Computed values

Formula  Symmetry  Functional  Result
C₂₆H₈Cl₂F₁₄N₂O₄  P1̄  LDA  average volume per atom 10.3 Å3/atom
MgCd₂Sn₂S₅  R3̄m  HSE06  formation energy -0.69 eV atom⁻¹